When orthorhombic AlBaO4Pr [Cmcm, orthorhombic] is calculated with r²SCAN, the maximum spin magnetic moment on a single atom is 1.846 Bohr magnetons and the energy per atom referenced to the I4mm atomic arrangement is -0.518 meV atom⁻¹.
When trigonal S6SnTiV [P-31c, trigonal] is calculated with r²SCAN+rVV10, the crystallographic density D_x is 3.752 g cm⁻³, the average nearest-neighbor distance ⟨d_NN⟩ is 2.419 angstrom, the unit-cell parameter a is 6.066 angstrom, the length of lattice vector c is 11.38 angstrom and the mean bond length between the V site and its 6 nearest neighbours is 2.398 angstrom.
When orthorhombic Al6MoNb [Cmmm, orthorhombic] is calculated with PET-OMAD-S (machine-learned potential), the mean atomic volume is 15.2 A^3/atom.
When cubic Co8Fe4GaIn3 [Pm-3m, cubic] is calculated with MACE-MPA-0 (machine-learned potential), the ΔE_f is 0.01 eV/atom.
When orthorhombic MnS3Sc [Pnma, orthorhombic] is calculated with PBEsol, the mean atomic volume is 16.7 A^3/atom.
We ran r²SCAN+rVV10 on monoclinic HfS5SeSn2 [Cm, monoclinic] (under an applied pressure of 0.5 GPa) (remark: doubtful) and found that its directional harmonic mean hole mass ⟨1/m_h*⟩⁻¹ is 0.410 mₑ.
When trigonal Ge3SeTe2 [P3m1, trigonal] is calculated with DSH, the calculated direct gap E_g,dir is 0.853 eV.
We ran PBEsol+DMFT on triclinic F6FeGe2 [P-1, triclinic] ((001)-plane biaxial strain: -3%, cell clamped out of plane) and found that its calculated band gap is 2.75 eV.
We ran HSE06 on tetragonal OsTa4 [I4/m, tetragonal] and found that its DOS near E_F (about ±0.2 eV) is 0.462 states/eV per atom, its arithmetic mean of the Voigt and Reuss shear moduli is 100.1 GPa, its VRH Young's modulus is 264.5 GPa, its C11 is 351.9 GPa, its C12 is 175.4 GPa and its C13 is 194.5 GPa.
We ran MACE-MPA-0 (machine-learned potential) on SrZnS2O8 [P-3] and found that its B_0 is 36 GPa.
When monoclinic Al2In3PSb4 [C2, monoclinic] (under biaxial strain of -3% in the (001) plane) is calculated with mTASK, the calculated direct gap E_g,dir is 1.723 eV.
We ran HSE06 on monoclinic FeIS2 [C2/m, monoclinic] ((001)-plane biaxial strain: +4.5%, cell clamped out of plane) and found that its net spin moment is 0.00 μB/atom.
We ran GFN1-xTB (tight binding) on tetragonal PbPt8 [I4/mmm, tetragonal] and found that its mean atomic volume is 17.7 A^3/atom.
When Al2NiAg3 [C2/m] is calculated with r²SCAN+rVV10, the DOS near E_F (about ±0.2 eV) is 0.328 states/eV per atom.
We ran PET-OMAD-S (machine-learned potential) on Y4SiPTe2 [Imma] and found that its softest optical mode frequency at q = 0 (negative if unstable) is 65.19 cm⁻¹.
When orthorhombic CLa4SSe [Imma, orthorhombic] is calculated with PET-MAD-S 1.6 (machine-learned potential), the mean atomic volume is 28.9 A^3/atom.
When orthorhombic Co2La2LiMgSi4 [C222, orthorhombic] is calculated with PET-OMat-S (machine-learned potential), the ΔE_f is -0.49 eV/atom.
We ran HSE06 on monoclinic BrCa4ClH6 [C2/m, monoclinic] ([010] axis strained uniaxially by +1.5%) and found that its calculated direct gap E_g,dir is 2.780 eV, its strain energy per atom is 0.595 meV atom⁻¹ and its longitudinal stress in uniaxial tension (+) or compression (−) is 0.960 GPa.
When monoclinic Ba2BiO2SbTe3 [Cm, monoclinic] is calculated with MACE-MPA-0 (machine-learned potential), the arithmetic mean of the Voigt and Reuss shear moduli is 18.29 GPa, the VRH Young's modulus is 45.53 GPa, the ν_H is 0.245, the speed of sound (longitudinal, polycrystalline) is 2.980 km/s, the polycrystalline transverse sound velocity is 1.733 km/s and the θ_D^el is 182.4 K.
When SbBSe [R-3m] (+1.5% biaxial strain in the (0001) plane) is calculated with r²SCAN+rVV10, the strain along the (0001) plane normal is -0.614 %.
We ran r²SCAN on hexagonal NbNi2 [P63/mmc, hexagonal] (under biaxial strain of -3% in the (0001) plane) and found that its strain along the (0001) plane normal is 2.344 %.
When monoclinic Fe8MnPt3 [P2/m, monoclinic] is calculated with HSE06 (remark: not the ground state), the net spin moment is 2.53 μB/atom.
When orthorhombic CuMnZr2 [Immm, orthorhombic] (under biaxial strain of -1.5% in the (001) plane) is calculated with PBEsol, the DOS near E_F (about ±0.4 eV) is 0.868 states/eV per atom, the strain energy per atom is 4.679 meV atom⁻¹ and the average of the two in-plane principal stresses (tension taken as positive) is -2.882 GPa.
When In2Al6Sb5As3 [P3m1] (-1.5% biaxial strain in the (0001) plane, other dimensions held) is calculated with r²SCAN, the optical transition energy (median) is 4.111 eV, the strain energy per atom is 5.809 meV atom⁻¹ and the average of the two in-plane principal stresses (tension taken as positive) is -2.256 GPa.
We ran r²SCAN on UPdAl [P-62m] (remark: doubtful: it includes the strain energy of another functional's geometry) and found that its ΔE_f is -0.52 eV/atom.
When trigonal CdMgSe6Zn4 [P3m1, trigonal] ([1-100] axis strained uniaxially by -1.5%) is calculated with HSE06, the unit-cell parameter a is 4.064 angstrom, the length of lattice vector c is 20.28 angstrom, the crystallographic density D_x is 4.940 g cm⁻³, the average nearest-neighbor distance ⟨d_NN⟩ is 2.484 angstrom, the minimum distance from Mg to its nearest neighbors is 2.530 angstrom and the maximum distance from Mg to its first-shell neighbors is 2.576 angstrom.
When cubic F6RhTl2 [Fm-3m, cubic] ([110] axis strained uniaxially by -2%) is calculated with PET-OMat-S (machine-learned potential), the mean atomic volume is 18.4 A^3/atom.
We ran r²SCAN on tetragonal CuMn4Ti5 [P4/mmm, tetragonal] and found that its ΔE_f is -0.09 eV/atom.
When hexagonal La3Mg3Pd2Ru [P-62m, hexagonal] is calculated with PET-OMat-S (machine-learned potential), the ΔE_f is -0.50 eV/atom.
When triclinic C32H22CuN8O4S4 [P1, triclinic] (under an applied pressure of 4 GPa) is calculated with rVV10, the maximum distance from S to its first-shell neighbors is 1.734 angstrom and the volumetric strain is -14.62 %.
When monoclinic Ga2In2SSe3 [Pm, monoclinic] is calculated with r²SCAN+D3(BJ), the electron effective mass m* is 0.17 mₑ.
When tetragonal CaCr2O8Sr [I-4m2, tetragonal] is calculated with CAM-B3LYP+SOC (remark: without LO-TO splitting), the ω_max(Γ) is 988 cm⁻¹.